crystal; symmetry; case; functional; cell volume per atom [Å3/atom]
Ni2PdMn; #139; -; PBE; 12.7
TiSiC2; P3m1; P3m1 order with 38% unlike pairs; PET-OMat-S (machine-learned potential); 11.9